Calculated properties

Within rev-vdW-DF2, CCHCH2O adsorbed on Co(0001) is found to have a shortest bond from adsorbate C to surface Co of 1.81 Å, a shortest bond from adsorbate O to surface Co of 1.97 Å, a longest C-C bond length within the adsorbate of 1.51 Å, a longest C-H bond length within the adsorbate of 1.11 Å and a C-O bond length within the adsorbate of 1.45 Å.
Within detailed balance with unit sticking on optB88-vdW//rev-vdW-DF2, SiBr2Cl2 adsorbed on Si-terminated HfSi(210) (axes b < c < a) (remark: the same calculation in rev-vdW-DF2 missed its lab check on binding energies) is found to have a log10 of the desorption rate constant in s⁻¹ (200 °C) of 7.7, a log10 of the desorption rate constant in s⁻¹ (300 °C) of 9.2 and a log10 of the desorption rate constant in s⁻¹ (400 °C) of 10.2.
AlCl3 adsorbed on bare amorphous Al2O3 (coverage 0.90 per nm², intact) was studied in r2SCAN+rVV10 (remark: not checked against measurements; partly dissociated, with a bond stretched by over 18%; one small patch, and a learned potential made the glass; counts from the monomer, though the vapour can be largely dimers; a bond of the surface opens), where its adsorption energy (negative if bound) equals -3.54 eV.
Within PW6B95-D3(BJ)//ωB97X-D3(BJ), the gas-phase silylation RhCl(CO)2 + Si2Cl6 → Rh(SiCl3)(CO)2 + SiCl4 (remark: not checked against measurements) is found to have a reaction enthalpy at 298 K of -81.3 kJ/mol.
Within hybrid DFT (HSE06), oxygen-vacancy–nitrogen complex near the interface of an amorphous HfO2 film on amorphous InGaZn4O7 (within non-crystalline HfO2, 0.2 Å from interface no. 1) (remark: one site in one model; the glass itself may hold the carrier; includes a wider rearrangement of the stack; this method missed its lab check) is found to have a transition level above valence band of amorphous InGaZn4O7 (+2/-1) of 2.09 eV and a transition level above valence band of amorphous InGaZn4O7 (+1/-1) of 2.00 eV.
Within r2SCAN on r2SCAN+rVV10 geometries, a Cl atom (bonded to Si; one of 2 alike) of intact adsorbed SiCl2 on clean Si-Co-Si trilayer-terminated CoSi2(111) (coverage = 0.91/nm2) is found to have a Bader charge of Cl (ground state) of -0.74 e, a Bader charge of Cl (with the core hole, counting its charge) of -0.06 e and an adsorbate's gain of Bader electrons with the core hole (which overstates the charge transfer) of 0.73.
Interstitial N in cubic BAs (F-43m) (charge +1, no free-carrier scattering, 1e20 defects/cm³) was studied in r2SCAN + T-matrix and Boltzmann transport (remark: this method missed its lab check on dopants that give free carriers; rough, as an atom is too loosely held to be harmonic), where its lattice thermal conductivity at 300 K (with only the defect's force-constant change, as if it had no mass) equals 150 W/(m K).
Within r2SCAN+rVV10, the reaction Mo(CO)6 → Mo(CO)5* + CO at a full inhibitor layer of butylphosphonic acid (bound by BuPO3H2 + OH* → PC4H10O3* + H2O; 3.4 per nm²) on amorphous SiO2 surface bearing 4.1 OH groups per nm² (surface cell area 1.45 nm²) (remark: not checked against measurements; from a constrained structure, not a true saddle; one patch of a glass that a learned potential made; the slab has a lower form) is found to have a transition-state energy (relative to the separated reactants) of 1.67 eV, an activation barrier (from the adsorbed state) of 2.49 eV and a shift of the transition-state energy by the inhibitor (inhibited less uninhibited surface, each at its best site) of 1.29 eV.
Within optB88-vdW//rev-vdW-DF2, CCHCH2CCCHCHC(ads) → CCH2CHC(ads) + CCHCHC(ads) on Rh(211) (remark: the same calculation in rev-vdW-DF2 missed its lab check) is found to have an activation barrier from the adsorbed reactant of 1.69 eV.
Within RPBE//r2SCAN+rVV10, a full inhibitor layer of bis(dimethylamino)dimethylsilane (bound by SiMe2(NMe2)2 + H* → SiC4H12N* + C2H7N) on amorphous-like RuO2 layer on Ru(0001) with 3.8 surface OH per nm² (modelling Ru's native oxide) (inhibitor coverage 1.9 nm⁻² (molecules), 1.57 nm² cell) (remark: r2SCAN+rVV10 missed its lab check on layers' densities and losses; its electronic state is in doubt; one patch of a glass that a learned potential made) is found to have a mean reaction energy per molecule of 0.05 eV and a reaction energy of putting back the most weakly held molecule of 0.20 eV.
aluminum-doped tetragonal ZrO2 (space group P42/nmc) with Al on 12.5% of its cation sites and compensating vacancies on 3.12% of its O sites (fully relaxed Zr28Al4O62 supercell, one special quasi-random structure) was studied in HSE06 on r2SCAN+rVV10 geometries (remark: not checked against measurements; the tetragonal cell is distorted, and is tetragonal only on average), where its computed band gap (counting any defect levels) equals 5.39 eV.
Interstitial Ge in zinc-blende SiGe (F-43m) (an ordered alloy, charge +1, spin 1/2, about Cs symmetry, nucleus: Si with 4 Ge at 2.42 to 2.44 Å, 2.84 Å from the atom with the most spin) was studied in hybrid DFT (HSE06) (remark: this charge is never the stable one), where its net spin on the atom (in its Voronoi cell) equals 0.011 electrons, its net s spin on the atom (in its PAW sphere) equals 0.006 electrons, its net p spin on the atom (in its PAW sphere) equals -0.002 electrons and its net d spin on the atom (in its PAW sphere) equals 0.002 electrons.
Within ωB97M-V without VV10//ωB97X-D3(BJ), gaseous VBr4 (name: vanadium tetrabromide) (remark: not checked against measurements) is found to have a mean static electronic polarizability of 19.2 Å³.
orthorhombic La1 Pt1 Si2 (No. 63) (DFT-r2SCAN optimised structure, c_0 < a_0 < b_0) was studied in LAK, where its mean Fermi velocity equals 7.46 ×10⁵ m/s.
thiophene adsorbed on 4H-SiC(0001), with one OH on each top Si atom (coverage 1.02 × 10¹⁴ cm⁻², molecular state) was studied in r2SCAN+rVV10 (remark: an idealized termination), where its deformation energy of the surface equals 0.02 eV, its deformation energy of the adsorbate equals 0.00 eV, its interaction energy of the deformed adsorbate and surface equals -0.44 eV and its nonlocal dispersion term of the adsorption energy equals -0.28 eV.
Within hybrid DFT (HSE06), a-Ga2O3:O_i (site that at defect charge 0 hosts a peroxo group, with two O–Ga bonds of 1.89 and 2.02 Å from one O and two of 1.88 and 2.05 Å from the other) (remark: a learned potential made the glass; not checked against measurements, and a related check on crystals missed; a single hole may be bound too weakly; one site in one model) is found to have an effective correlation energy U of -1.11 eV.